Simulation summary

r²SCAN run on tetragonal Ag2ZnGeSe4 (I-42m, tetragonal) finished: energy of formation = -0.37 eV per atom
MACE-MPA-0 (machine-learned potential) run on orthorhombic Co4HfTiSi4 (Cmmm, orthorhombic) finished: energy of formation = -0.70 eV per atom
vdW-DF-cx run on IrAg3 (Pm-3m) finished: energy of formation = 0.43 eV per atom
BEEF-vdW run on monoclinic Y2ZnIn3 (Cm, monoclinic) (remark: doubtful: it includes the strain energy of another functional's geometry) finished: energy of formation = -0.37 eV per atom
optB88-vdW run on orthorhombic LaZnAl (Ima2, orthorhombic) (remark: doubtful: it includes the strain energy of another functional's geometry) finished: energy of formation = -0.44 eV per atom
PBEsol run on tetragonal HfVAl2 (I4/mmm, tetragonal) finished: energy of formation = -0.25 eV per atom
PBEsol run on cubic MgNi3S4 (P-43m, cubic) finished: energy of formation = -0.36 eV per atom
r²SCAN run on BeCdSn2P4 (I-4) finished: energy of formation = -0.21 eV per atom
SCAN run on Cd6HgTe7 (R3m) (remark: doubtful: it includes the strain energy of another functional's geometry) finished: energy of formation = -0.43 eV per atom
vdW-DF-cx run on tetragonal Mn3FeNi2 (P4/mmm, tetragonal) (remark: doubtful: it includes the strain energy of another functional's geometry) finished: energy of formation = 0.19 eV per atom
r²SCAN run on GaAlNAs (Pmn21) finished: energy of formation = -0.65 eV per atom
LDA run on monoclinic In8P5Sb3 (Pm, monoclinic) (remark: doubtful: it includes the strain energy of another functional's geometry) finished: energy of formation = -0.13 eV per atom
r2SCAN+SOC run on tetragonal Ta2NbC3 (P4/nmm, tetragonal) finished: energy of formation = -0.72 eV per atom
PET-OMat-S (machine-learned potential) run on triclinic Ga4Te5Se (P1, triclinic) finished: energy of formation = -0.37 eV per atom
AM05 run on tetragonal Ni5GeGa (P4/mmm, tetragonal) finished: energy of formation = -0.22 eV per atom
LAK run on rhombohedral Zn5Se2Te3 (R3m, rhombohedral) (remark: doubtful: it includes the strain energy of another functional's geometry) finished: energy of formation = -0.69 eV per atom
PBEsol run on tetragonal Ba2Sc2P2N (I4/mmm, tetragonal) finished: energy of formation = -1.38 eV per atom
AM05 run on monoclinic VReSb4 (Cm, monoclinic) finished: energy of formation = 0.11 eV per atom
r2SCAN+D3(BJ)-ATM run on tetragonal ZrVP (I4/mmm, tetragonal) finished: energy of formation = -1.25 eV per atom
PET-OMat-S (machine-learned potential) run on Sc2HfZrTi4Sb4 (Amm2) finished: energy of formation = -0.63 eV per atom
TPSS run on tetragonal MgZr2Ti (P4/mmm, tetragonal) (remark: doubtful: it includes the strain energy of another functional's geometry) finished: energy of formation = 0.00 eV per atom
LDA run on orthorhombic indium monosulfide finished: energy of formation = -0.65 eV per atom [experiment: formation enthalpy -133.9 kJ/mol (298 K)]
HSE06 run on orthorhombic MgGa (Cmcm, orthorhombic) (remark: doubtful: it includes the strain energy of another functional's geometry) finished: energy of formation = -0.13 eV per atom [experiment: MgGa (I41/a): formation enthalpy -0.1092 eV/atom (derived from measured fusion and liquid mixing enthalpies, fusion and mixing calorimetry)]
MACE-MPA-0 (machine-learned potential) run on CdCoSnSe4 (I-4) (remark: not the ground state) finished: energy of formation = -0.30 eV per atom